First-principles data

compound & space group & case & theory & remark & result \\
\hline
In$_{3}$GaAs$_{4}$ & No. 25 & Pb$_{In}$ center (site 2 of 2), 1 in 12 & HSE06 & - & computed E$_{LUMO}$ − E$_{HOMO}$ 0.000 eV \\
Na$_{3}$VBr$_{6}$ & No. 5 & neutral Vac$_{Na}$ center (site 2 of 3), 30-atom cell & HSEsol & - & computed E$_{LUMO}$ − E$_{HOMO}$ 0.901 eV; M$_{tot}$ per cell 5 Bohr magnetons; largest on-site spin moment 1.905 Bohr magnetons \\
In$_{7}$GaP$_{4}$As$_{4}$ & No. 25 & neutral P$_{i}$ center, 32-atom cell & BLYP & doubtful: the moment doesn't fit the electron count, so bands are partly filled on this k-mesh & computed E$_{LUMO}$ − E$_{HOMO}$ 0.000 eV \\
IrAsTe & No. 31 & - & LDA & - & computed E$_{LUMO}$ − E$_{HOMO}$ 0.000 eV \\